[r²SCAN+SOC] rhombohedral copper silver rhodium iodide CuAgRhI₆ (space group R3, No. 146): density of electronic states g(E) within roughly 0.4 eV on either side of the Fermi level = 0.711 states/eV per atom
[r2SCAN] Ti3CuAl2 (space group P2/m), neutral Al-on-Cu antisite, 24-atom cell: density of electronic states g(E) within roughly 0.4 eV on either side of the Fermi level = 0.864 states/eV per atom
[r2SCAN] rhombohedral intermetallic Sc₄PdNi₂Cu (space group R3̄m, No. 166): density of electronic states g(E) within roughly 0.4 eV on either side of the Fermi level = 0.646 states/eV per atom
[HISS] monoclinic tin silicide Sn₃Si₄ (space group C2/m, No. 12), neutral tin monovacancy (V(Sn)) (site 3 of 3), 42-atom cell: density of electronic states g(E) within roughly 0.4 eV on either side of the Fermi level = 0.114 states/eV per atom
[r²SCAN+SOC] hexagonal zirconium tin nitride Zr₅Sn₃N (space group P6₃/mcm, No. 193), neutral zirconium self-interstitial (Zrᵢ), 36-atom cell: density of electronic states g(E) within roughly 0.4 eV on either side of the Fermi level = 0.492 states/eV per atom
[HSE06] monoclinic yttrium zinc silicide Y₂Zn₅Si (space group P2₁/m, No. 11), substitutional aluminum impurity at the zinc site (Al(Zn)) (3-fold site), 1 in 20: density of electronic states g(E) within roughly 0.4 eV on either side of the Fermi level = 0.278 states/eV per atom
[WC] rhombohedral intermetallic Pd₃Cu₄ (space group R3̄, No. 148), substitutional silver impurity at the copper site (Ag(Cu)) (next to 8 Cu), 1 in 16 (remark: doubtful): density of electronic states g(E) within roughly 0.4 eV on either side of the Fermi level = 0.588 states/eV per atom
[optB88-vdW] Ir2Si (space group Pnma), Sb substituting for Ir (site 1 of 2), 1 in 16: density of electronic states g(E) within roughly 0.4 eV on either side of the Fermi level = 0.492 states/eV per atom
[r2SCAN] orthorhombic intermetallic TaNbNi (space group Fddd, No. 70): density of electronic states g(E) within roughly 0.4 eV on either side of the Fermi level = 0.994 states/eV per atom
[PBEsol] rhombohedral barium silver telluride BaAg₃Te₃ (space group R3̄, No. 148), neutral tellurium monovacancy (V(Te)), 28-atom cell: density of electronic states g(E) within roughly 0.4 eV on either side of the Fermi level = 0.414 states/eV per atom
[PBEsol] triclinic intermetallic Pt₃PdNi₇ (space group P1, No. 1): density of electronic states g(E) within roughly 0.4 eV on either side of the Fermi level = 1.466 states/eV per atom, degree of spin polarisation around E_F = -52.08 %, largest local spin magnetic moment μ_spin = 0.741 Bohr magnetons
[r2SCAN] Ti3MoN2 (space group C2/m): density of electronic states g(E) within roughly 0.4 eV on either side of the Fermi level = 0.552 states/eV per atom